Simulation summary

a parallel-plate capacitor of wurtzite-type AlN(0001) with both Pt(111) plates grounded (8 cation planes thick, fcc Pt strained to fit the film, abrupt single-domain model, with 1 N added for each outermost cation at its top interface, polarized away from the top interface, at the interface that the polarization points toward) was studied in r2SCAN+rVV10 (remark: not checked against measurements; an electrode reconstructed), where its d(outermost film cations–first electrode plane) equals 2.36 Å, its electrode rumpling (first atomic layer) equals 0.11 Å, its total Bader charge in the interface-side half of the electrode slab equals -6.76 e/nm², its mean QTAIM charge of the outermost N atoms in the film equals -2.35 e and its height of the film's outermost N atom relative to its last cation plane equals -0.61 Å.
a shorted capacitor of tetragonal (P4mm) PbZr0.5Ti0.5O3 (001) between TiN(001) electrodes (17 cation planes thick, ending in (Zr,Ti)O2, ordered alloy, rock-salt TiN strained to fit the film, abrupt single-domain model, at the interface that the polarization points away from) was studied in r2SCAN+rVV10 (remark: not checked against measurements; the electrode is strained by up to 5.5%), where its d(outermost film cations–first electrode plane) equals 2.44 Å, its electrode rumpling (first atomic layer) equals 0.24 Å, its total Bader charge in the interface-side half of the electrode slab equals 2.87 e/nm², its mean QTAIM charge of the outermost O atoms in the film equals -1.28 e and its height of the film's outermost O atom relative to its last cation plane equals 0.38 Å.
a short-circuited Pt(111)/Hf0.5Zr0.5O2(111)/Pt(111) capacitor with the film in the ferroelectric Pca2_1 phase (6 cation planes thick, ordered alloy, fcc Pt strained to fit the film, abrupt single-domain model, polarization counted from cubic fluorite, with Al in place of all the outermost cations and 1/2 O removed for each outermost cation at its top interface, polarized toward the top interface, at the interface that the polarization points toward) was studied in r2SCAN+rVV10 (remark: not checked against measurements; an electrode reconstructed; the film reconstructed here), where its d(outermost film cations–first electrode plane) equals 2.48 Å, its electrode rumpling (first atomic layer) equals 0.40 Å, its total Bader charge in the interface-side half of the electrode slab equals -2.80 e/nm², its mean QTAIM charge of the outermost O atoms in the film equals -1.40 e and its height of the film's outermost O atom relative to its last cation plane equals 0.70 Å.
Within r2SCAN+rVV10, a short-circuited NiAl(001)/Ga0.67Sc0.33N(0001)/NiAl(001) capacitor with a wurtzite film and Ni-terminated electrodes (8 cation planes thick, ordered alloy with zigzag chains of the rarer cation, CsCl-type NiAl strained to fit the film, abrupt single-domain model, at the interface that the polarization points away from) (remark: not checked against measurements) is found to have a d(outermost film cations–first electrode plane) of 2.36 Å, an electrode rumpling (first atomic layer) of 0.16 Å, a total Bader charge in the interface-side half of the electrode slab of 2.93 e/nm², a mean QTAIM charge of the outermost N atoms in the film of -1.55 e and a height of the film's outermost N atom relative to its last cation plane of 0.77 Å.
Within r2SCAN+rVV10, a short-circuited TiN(111)/Al0.67Sc0.33N(0001)/TiN(111) capacitor with a wurtzite film and Ti-terminated electrodes (8 cation planes thick, ordered alloy with zigzag chains of the rarer cation, rock-salt TiN strained to fit the film, single domain, with In in place of all the outermost cations at its top interface, polarized toward the top interface, at the interface that the polarization points away from) (remark: not checked against measurements; the electrode is strained by up to 5.6%; an interface reacted) is found to have a d(outermost film cations–first electrode plane) of 2.46 Å, an electrode rumpling (first atomic layer) of 0.08 Å, a total Bader charge in the interface-side half of the electrode slab of 5.83 e/nm², a mean QTAIM charge of the outermost N atoms in the film of -2.18 e and a height of the film's outermost N atom relative to its last cation plane of 0.85 Å.
Within r2SCAN+rVV10, tetragonal (P4mm) BaTiO3(001) sandwiched between short-circuited Pt(001) electrodes (17 cation planes thick, ending in BaO, fcc Pt strained to fit the film, abrupt single-domain model, with Pb in place of all the outermost cations at its top interface, polarized away from the top interface, at the interface that the polarization points away from) (remark: not checked against measurements) is found to have a d(outermost film cations–first electrode plane) of 2.53 Å, an electrode rumpling (first atomic layer) of 0.31 Å, a total Bader charge in the interface-side half of the electrode slab of 0.25 e/nm², a mean QTAIM charge of the outermost O atoms in the film of -1.13 e and a height of the film's outermost O atom relative to its last cation plane of 0.31 Å.
a parallel-plate capacitor of wurtzite-type Al0.67Sc0.33N(0001) with both Mo(110) plates grounded (8 cation planes thick, ordered alloy with zigzag chains of the rarer cation, bcc Mo strained to fit the film, single domain, with Mg in place of all the outermost cations at its top interface, polarized toward the top interface, at the interface that the polarization points away from) was studied in r2SCAN+rVV10 (remark: not checked against measurements; an interface reacted), where its d(outermost film cations–first electrode plane) equals 2.55 Å, its electrode rumpling (first atomic layer) equals 0.28 Å, its total Bader charge in the interface-side half of the electrode slab equals 3.30 e/nm², its mean QTAIM charge of the outermost N atoms in the film equals -2.03 e and its height of the film's outermost N atom relative to its last cation plane equals 0.86 Å.
a shorted capacitor of wurtzite Al0.67Sc0.33N (0001) between Co(0001) electrodes (8 cation planes thick, ordered alloy with zigzag chains of the rarer cation, hcp Co strained to fit the film, abrupt single-domain model, at the interface that the polarization points toward) was studied in r2SCAN+rVV10 (remark: not checked against measurements; an electrode reconstructed), where its d(outermost film cations–first electrode plane) equals 2.46 Å, its electrode rumpling (first atomic layer) equals 0.33 Å, its total Bader charge in the interface-side half of the electrode slab equals -4.17 e/nm², its mean magnetic moment in the electrode's first plane equals 1.80 μB, its mean QTAIM charge of the outermost N atoms in the film equals -2.21 e and its height of the film's outermost N atom relative to its last cation plane equals -0.50 Å.
Within r2SCAN+rVV10, a shorted capacitor of wurtzite Zn0.67Mg0.33O (0001) between Hf-ended HfN(111) electrodes (8 cation planes thick, ordered alloy with zigzag chains of the rarer cation, rock-salt HfN strained to fit the film, single domain, at the interface that the polarization points away from) (remark: not checked against measurements; an interface reacted) is found to have a d(outermost film cations–first electrode plane) of 3.24 Å, an electrode rumpling (first atomic layer) of 0.05 Å, a total Bader charge in the interface-side half of the electrode slab of 13.34 e/nm², a mean QTAIM charge of the outermost O atoms in the film of -1.41 e and a height of the film's outermost O atom relative to its last cation plane of 2.23 Å.
Within r2SCAN+rVV10, a shorted capacitor of polar (Pca21) Hf0.5Zr0.5O2 (001) between Ta-ended TaN(111) electrodes (8 cation planes thick, ordered alloy, rock-salt TaN strained to fit the film, abrupt single-domain model, polarization counted from cubic fluorite, with 1/2 O removed and 1/2 N added for each outermost cation at its top interface, polarized away from the top interface, at the interface that the polarization points toward) (remark: not checked against measurements; an electrode reconstructed) is found to have a d(outermost film cations–first electrode plane) of 2.55 Å, an electrode rumpling (first atomic layer) of 0.43 Å, a total Bader charge in the interface-side half of the electrode slab of 1.36 e/nm², a mean QTAIM charge of the outermost O atoms in the film of -1.32 e and a height of the film's outermost O atom relative to its last cation plane of 1.01 Å.
a shorted MIM structure of (001)-oriented P4mm PbTiO3 with (110)-oriented, oxygen-terminated IrO2 plates (11 cation planes thick, ending in TiO2, rutile IrO2 strained to fit the film, abrupt single-domain model, at the interface that the polarization points toward) was studied in r2SCAN+rVV10 (remark: not checked against measurements; an electrode reconstructed; the film reconstructed here), where its d(outermost film cations–first electrode plane) equals 1.49 Å, its electrode rumpling (first atomic layer) equals 0.11 Å, its total Bader charge in the interface-side half of the electrode slab equals -2.85 e/nm², its mean QTAIM charge of the outermost O atoms in the film equals -1.13 e and its height of the film's outermost O atom relative to its last cation plane equals 1.05 Å.
(001)-oriented monoclinic P21/c HfO2 between two O-ended RuO2(100) electrodes, short-circuited (8 cation planes thick, clamped to the polar phase's lattice, twofold axis a along the polar phase's long axis, rutile RuO2 strained to fit the film, single domain, at the narrower of its two interfaces) was studied in r2SCAN+rVV10 (remark: not checked against measurements; an electrode reconstructed; an interface reacted; the film reconstructed here), where its d(outermost film cations–first electrode plane) equals 1.66 Å, its electrode rumpling (first atomic layer) equals 0.89 Å, its total Bader charge in the interface-side half of the electrode slab equals -1.47 e/nm², its mean QTAIM charge of the outermost O atoms in the film equals -1.13 e and its height of the film's outermost O atom relative to its last cation plane equals 2.05 Å.
Within r2SCAN+rVV10, a short-circuited Ru(0001)/ZrO2(111)/Ru(0001) capacitor with a polar Pca2_1 film (6 cation planes thick, hcp Ru strained to fit the film, abrupt single-domain model, polarization counted from cubic fluorite, with 1/2 O removed for each outermost cation at its top interface, polarized toward the top interface, at the interface that the polarization points toward) (remark: not checked against measurements) is found to have a d(outermost film cations–first electrode plane) of 2.47 Å, an electrode rumpling (first atomic layer) of 0.14 Å, a total Bader charge in the interface-side half of the electrode slab of -3.74 e/nm², a mean QTAIM charge of the outermost O atoms in the film of -1.28 e and a height of the film's outermost O atom relative to its last cation plane of 0.41 Å.
Within r2SCAN+rVV10, a short-circuited Mo(110)/HfO2(001)/Mo(110) capacitor with a polar Pca2_1 film (8 cation planes thick, bcc Mo strained to fit the film, abrupt single-domain model, polarization counted from cubic fluorite, with 1 O added for each outermost cation at its top interface, polarized away from the top interface, at the interface that the polarization points toward) (remark: not checked against measurements) is found to have a d(outermost film cations–first electrode plane) of 2.59 Å, an electrode rumpling (first atomic layer) of 0.37 Å, a total Bader charge in the interface-side half of the electrode slab of -0.24 e/nm², a mean QTAIM charge of the outermost O atoms in the film of -1.26 e and a height of the film's outermost O atom relative to its last cation plane of 0.87 Å.
Within r2SCAN+rVV10, a shorted capacitor of wurtzite Ga0.67Sc0.33N (0001) between W-ended WN(0001) electrodes (8 cation planes thick, ordered alloy with zigzag chains of the rarer cation, NiAs-type WN strained to fit the film, single domain, at the interface that the polarization points toward) (remark: not checked against measurements; an interface reacted; the film reconstructed here) is found to have a d(outermost film cations–first electrode plane) of 2.64 Å, an electrode rumpling (first atomic layer) of 0.09 Å, a total Bader charge in the interface-side half of the electrode slab of 9.15 e/nm², a mean QTAIM charge of the outermost N atoms in the film of -1.34 e and a height of the film's outermost N atom relative to its last cation plane of 1.45 Å.